PtPb2 intermetallic [P31m] by DFT (PBEsol) → density of states within about 0.4 eV of the Fermi energy 0.524 states/eV per atom
hexagonal Ta5Si3 [P6_3/mcm] by DFT (PBE) → density of states within about 0.4 eV of the Fermi energy 0.628 states/eV per atom
TaMo3S6Se2 [Pm], +1% biaxial strain in the (001) plane by DFT (PBEsol) (remark: doubtful) → density of states within about 0.4 eV of the Fermi energy 0.248 states/eV per atom
WPt6Al6 intermetallic [Cm] by AM05 → density of states within about 0.4 eV of the Fermi energy 0.402 states/eV per atom